At the TASK level, WMnAl2O8(100) surface (#65) (9.3-Å-thick slab) shows a largest spin moment on one atom of 3.946 μB. At the r2SCAN level, V_C^{×} in TaTiC (#156) (27-atom supercell) shows a density of states within about 0.4 eV of the Fermi level of 0.678 states/eV per atom. According to HSE06, Si_Ga in Ga3Ta2Hf3 (#193) (site fraction 1/12) has a substitution energy of -1.03 eV. According to MACE-MPA-0 (machine-learned potential), Al_i^{×} in Al2Ga5InN8 (#156) (48-atom cell, μi = μi(pure element)) has a formation energy of 3.90 eV. According to optB86b-vdW, In_Tl in Tl2CaO4 (#63) (site fraction 1/12) (remark: doubtful: it includes the strain energy of another functional's geometry) has a substitution energy of -2.29 eV. At the r2SCAN level, Zn2IrSr(11-20) surface (#166) (4.3-Å-thick slab) shows a mean distance to the nearest neighbour of 2.582 Å, a distance between the film's outermost nuclei of 2.702 Å and a shortest distance between two atoms of 2.425 Å. According to HSE06, the (100) surface of Ba4Sr4Ca5 (I4/m) (7.4 Å film) (remark: doubtful: it includes the strain energy of another functional's geometry) has a surface energy of 0.35 J/m². According to r2SCAN+rVV10, Hf_Ti^{×} in Ti2HfMgO7 (#5) (33-atom cell, μi = μi(pure element)) (remark: doubtful: it includes the strain energy of another functional's geometry) has a formation energy of -0.51 eV. At the PBEsol level, Sn4CuTi (#124) shows a density of states within about 0.4 eV of the Fermi level of 0.625 states/eV per atom. According to HSE06, V_Sb^{×} (site 3 of 3) in Ga8PAs4Sb3 (#8) (32-atom cell, μi = μi(pure element)) (remark: doubtful: it includes the strain energy of another functional's geometry) has a formation energy of 2.84 eV. At the PBEsol level, Se substituting for I in a sheet of CaI2 (1 in 24) shows a net spin moment of the cell of 1 μB and a largest spin moment on one atom of 0.582 μB. At the r2SCAN level, Zr3Pt2PdZn3 (P31m) shows a density of states within about 0.4 eV of the Fermi level of 0.593 states/eV per atom. At the revPBE0 level, TiAg4Te4 (#121) shows a computed band gap of 2.32 eV. According to AM05, GaPdRhTi (#119) (remark: doubtful: the average over energy may be far from the value at the Fermi level itself, and can even change the other way) has a density of states within about 0.4 eV of the Fermi level of 0.607 states/eV per atom. According to PBEsol, Br_S (site 1 of 5) in Cu2Ba3Cs2Sb2S10 (#2) (site fraction 1/20) has a computed gap between filled and empty levels of 0.203 eV. According to PBEsol, a neutral Zr interstitial in ZrPS (C2/m) (30-atom cell) has a density of states within about 0.4 eV of the Fermi level of 0.245 states/eV per atom. At the r2SCAN+rVV10 level, V_Zr^{×} in CuZrSiP (#129) (32-atom cell, μi = μi(pure element)) (remark: doubtful: it includes the strain energy of another functional's geometry) shows a formation energy of 5.13 eV. According to r2SCAN+rVV10, BiAu2Y2 (#127) has a density of states within about 0.2 eV of the Fermi level of 0.486 states/eV per atom. According to PET-OMat-S (machine-learned potential), Ga2Zr(010) surface (#65) (19.2-Å-thick slab) has a surface energy of 1.18 J/m². According to r2SCAN, V_Ba^{×} in barium cuprate (BaCuO2) (#123) (32-atom supercell) has a density of states within about 0.4 eV of the Fermi level of 0.480 states/eV per atom. At the AM05 level, RhSc5Mg4(101) surface (#123) (9.6-Å-thick slab) (remark: doubtful) shows a density of states within about 0.2 eV of the Fermi level of 1.437 states/eV per atom. According to MS-B86bl, NbMnIrAl (F-43m) (remark: doubtful: it includes the strain energy of another functional's geometry) has a formation energy of -0.61 eV per atom. At the HSE06 level, Se_Al in monoclinic aluminum niobate (site fraction 1/6) (remark: doubtful) shows a computed widest gap near the Fermi level of 2.222 eV. According to vdW-DF2, S_Se^{×} (site 3 of 3) in ZnHgSSe (#8) (48-atom cell, μi = μi(pure element)) (remark: doubtful: it includes the strain energy of another functional's geometry) has a formation energy of -0.62 eV. At the PBEsol level, P_C (site 1 of 2) in Nb2TaC3 (#12) (site fraction 1/18) shows a substitution energy of 1.54 eV. At the LDA level, V3ZrC4(11-20) surface (#166) (4.5-Å-thick slab) shows a work function of 4.09 eV. At the r2SCAN level, Ta3TiZrSi4 (#4) shows a density of states within about 0.4 eV of the Fermi level of 0.367 states/eV per atom and an energy of mixing from Ti2Ta3Si4 and Zr2Ta3Si4 in the P21/c structure of 5.139 meV/atom. At the r2SCAN level, vanadium at the zinc position (site 2 of 2) in 4H-zinc sulfide (site fraction 1/16) shows a lattice constant a of 3.822 Å, a lattice constant c of 12.46 Å, a mean distance from the doped site to its 4 nearest neighbours of 2.378 Å and a change in volume per atom of 0.675 %. According to PBEsol, SnCd2K2Rb2Si (#38) has a bulk modulus of 16 GPa. At the vdW-DF3-opt1 level, a (001) slab of ZnNaCsS2 (thickness ≈ 8 Å, indices referred to the ordered cell, Te substituted for the outermost S) shows an ionization energy of 4.90 eV. According to SG4, Rh5NbScZr5 (#1) (far configuration) (remark: doubtful: it includes the strain energy of another functional's geometry) has an interaction energy of the pair (negative for attraction) of -0.113 eV. At the EAM (force field) level, Ta4Mo (I4/m) (remark: without LO-TO splitting) shows a highest zone-center phonon of 187 cm⁻¹.